bare RuAl(110) surface, surface Ru atom (bonded to H, 6 Al and 4 Ru; 0.1 Å above the adsorbate-free surface's top heavy atom) beside intact adsorbed SiMe4, surface coverage 1.00 nm⁻² by r2SCAN ΔSCF on r2SCAN+rVV10 geometries (remark: its lab check passed, but had no case like this) => ΔBE(Ru 3d5/2) vs. the substrate peak -0.07 eV, initial-state component of the Ru 3d5/2 binding energy shift with respect to the substrate line 0.05 eV, screening component of the substrate-referenced ruthenium 3d5/2 binding-energy shift -0.12 eV